First-principles data

With r2SCAN, we obtain for the (012) surface of Sr2CuGeSi2 in Fmmm a surface energy of 0.9 J m-2.
Calculations on the (010) facet of Co6Fe in C2/m, no. 12 with r2SCAN yield a surface energy of 2.5 J m-2.
With r2SCAN+rVV10, we obtain for the (02-21) surface of PtBrCl in R-3m a surface energy of 0.2 J m-2.
Calculations on the (104) facet of SnAgYSb in P4/nmm, no. 129 with r2SCAN yield a surface energy of 0.8 J m-2.
Calculations on the (211) facet of Ca4As2Se in I-42d, no. 122 with r2SCAN yield a surface energy of 0.8 J m-2.
Calculations on the (010) facet of Sn7Ga16AgO32 in Cm, no. 8 with r2SCAN yield a surface energy of 0.8 J m-2.
With r2SCAN, we obtain for the (11-22) facet of Fe8MnHf3 in P3m1, no. 156 a surface energy of 2.5 J m-2.
With r2SCAN, we obtain for the (100) facet of Ga8Ni4Ca in I4/mmm, no. 139 (ISPIN = 1) a surface energy of 1.0 J m-2.
With r2SCAN, we obtain for the (001) facet of ordered Hf0.5Zr0.5Se0.5S2.5 in Pm, no. 6 a surface energy of 0.0 J m-2.
Calculations on the (021) surface of Sc6GeS3 in C2/m with r2SCAN yield a surface energy of 1.1 J m-2.
Calculations on the (211) facet of aluminium antimonide with r2SCAN (remark: may be polar) yield a surface energy of 0.9 J m-2.
Calculations on the (100) surface of V6PdGa in Pm-3 with r2SCAN yield a surface energy of 2.4 J m-2.
Calculations on the (112) facet of TlPd5As in P4/mmm, no. 123 with r2SCAN yield a surface energy of 1.2 J m-2.
Calculations on the (01-12) facet of copper(I) chromite in R-3m, no. 166 with r2SCAN+U+rVV10 yield a surface energy of 1.4 J m-2.
Calculations on the (131) facet of V5Ge in Cmmm, no. 65 with r2SCAN yield a surface energy of 2.4 J m-2.
With r2SCAN, we obtain for the (01-12) facet of Ti4Sc2O9 in P-3c1, no. 165 a surface energy of 1.2 J m-2.
Calculations on the (01-15) facet of PdNi8Mg2Pr in R-3m, no. 166 with r2SCAN yield a surface energy of 1.7 J m-2.
Calculations on the (120) facet of ordered Mg0.75Zn0.25Te in Pmn2_1, no. 31 with r2SCAN yield a surface energy of 0.3 J m-2.
Calculations on the (1-10) surface of Ca7PbZn24O32 in P1 with r2SCAN yield a surface energy of 0.6 J m-2.
Calculations on the (201) facet of AlNiTa4 in P4/mcc, no. 124 (ISPIN = 1) with r2SCAN yield a surface energy of 2.8 J m-2.
With r2SCAN+U, we obtain for the (11-1) surface of Cu2Mn(AsO4)2 in P-1 a surface energy of 0.5 J m-2.
With r2SCAN, we obtain for the (10-17) facet of Mo2TaTi2 in R-3m, no. 166 a surface energy of 2.7 J m-2.
Calculations on the (121) facet of Au2SrO4 in I4_1/a, no. 88 with r2SCAN yield a surface energy of 1.3 J m-2.
With r2SCAN, we obtain for the (110) facet of Al16Ag15NaTe8Se24 in P1, no. 1 a surface energy of 0.4 J m-2.
With r2SCAN, we obtain for the (10-1) facet of Mg2Ca2P3 in C2/m, no. 12 a surface energy of 0.7 J m-2.
Calculations on the (11-2) facet of HfSe2Br2 in C2/m, no. 12 with r2SCAN+rVV10 yield a surface energy of 0.2 J m-2.
With r2SCAN, we obtain for the (0001) facet of Y3Ho in P6_3/mmc, no. 194 a surface energy of 1.0 J m-2.
With r2SCAN, we obtain for the (110) surface of CuZn2AlSe4 in I-42m a surface energy of 0.5 J m-2.
Calculations on the (111) surface of Hg2Sb2O7 in Fd-3m with r2SCAN+rVV10 (remark: may be polar) yield a surface energy of 1.6 J m-2.
With r2SCAN, we obtain for the (101) facet of Pt2LuSi in Pnma, no. 62 a surface energy of 1.6 J m-2.
With r2SCAN+rVV10, we obtain for the (11-20) facet of scandium carbodiimide in R-3c, no. 167 a surface energy of 0.8 J m-2.
With PBEsol, we obtain for the (311) surface of ZrCu4Ag in F-43m a surface energy of 1.9 J m-2.